Task: estimate the BLYP result for Co substituting for Ru in RuAgO4 (C2/c) (1 in 4).
Answer: DOS within ~0.4 eV of EF 0.462 states/eV per atom

Q: What does r2SCAN+rVV10 give for the point defect Cu_Ni in CaNi2O5 (Pmmn) (substituted fraction x = 1/8)?
A: The DOS within ~0.4 eV of EF is 0.261 states/eV per atom, the spin polarization near the Fermi level is 27.71 %, the net spin magnetization integrated over the cell is 7.14 Bohr magnetons and the largest on-site spin moment is 0.846 Bohr magnetons.

Task: estimate the PBEsol result for a neutral Pt-on-La antisite (14-fold site) in La3Pt2 (R-3) (30-atom cell).
Answer: DOS within ~0.4 eV of EF 0.854 states/eV per atom

Q: What does HSE06 give for Mn2GeS4 (Fd-3m)?
A: The DOS within ~0.4 eV of EF is 0.183 states/eV per atom, the spin polarization near the Fermi level is 90.99 % and the largest on-site spin moment is 4.508 Bohr magnetons.
Measurements on Mn2GeS4 (orthorhombic, Pnma) find an ordered moment of 4.7 μB (for Mn, 4.2 K).

Q: What does r2SCAN+SOC give for Mg3Sc4Ru (P4/mmm)?
A: The DOS within ~0.4 eV of EF is 0.730 states/eV per atom.

Task: estimate the HSE06 result for the point defect In_Ag (site 1 of 2) in TiAg3Zn12 (P4/mmm) (substituted fraction x = 1/6).
Answer: DOS within ~0.4 eV of EF 0.292 states/eV per atom

Task: estimate the r2SCAN-L result for a neutral W vacancy in NbWSiC3 (P3m1) (24-atom cell) (remark: doubtful: the average over energy may be far from the value at the Fermi level itself, and can even change the other way).
Answer: DOS within ~0.4 eV of EF 0.427 states/eV per atom

Task: estimate the HISS result for the point defect Hf_Ta in ordered Ta0.5Nb0.5Mo (P4/mmm) (substituted fraction x = 1/8).
Answer: DOS within ~0.4 eV of EF 0.667 states/eV per atom

Task: estimate the r2SCAN result for the neutral point defect V_C (site 3 of 3) in Zr8C4O (P-4m2) (26-atom supercell).
Answer: DOS within ~0.4 eV of EF 0.562 states/eV per atom

Q: What does vdW-DF-C09 give for Cr substituting for Mo (site 1 of 2) in ZrV3Mo2N6 (P3m1) (25% Cr)?
A: The DOS within ~0.4 eV of EF is 0.541 states/eV per atom.

Task: estimate the r2SCAN result for the neutral point defect Ge_Nb (site 2 of 4) in Ti2Nb8Ge3Si3 (P1) (32-atom supercell).
Answer: DOS within ~0.4 eV of EF 0.591 states/eV per atom

Task: estimate the HSE06 result for the point defect Ge_Ga (site 1 of 3) in Ga3AlP2Sb2 (R3m) (substituted fraction x = 1/12).
Answer: DOS within ~0.4 eV of EF 0.077 states/eV per atom

Task: estimate the r2SCAN result for the point defect Se_P in MnFe4B2P (Fmmm) (substituted fraction x = 1/4).
Answer: DOS within ~0.4 eV of EF 0.528 states/eV per atom, spin polarization near the Fermi level -23.20 %, net spin magnetization integrated over the cell 45.59 Bohr magnetons and largest on-site spin moment 2.885 Bohr magnetons

Task: estimate the HSE06 result for the point defect Sb_Pt (next to 1 S, 1 Se and 4 Te) in Pt4SSe4Te3 (P1) (substituted fraction x = 1/8).
Answer: DOS within ~0.4 eV of EF 0.198 states/eV per atom

Task: estimate the HSEsol result for Sr3Ta2TiO9 (P-3m1).
Answer: DOS within ~0.4 eV of EF 0.196 states/eV per atom

Q: What does HSE12s+SOC give for a neutral Ca vacancy in Ca3ZnAl3Ge2 (P-62m) (27-atom cell)?
A: The DOS within ~0.4 eV of EF is 0.214 states/eV per atom.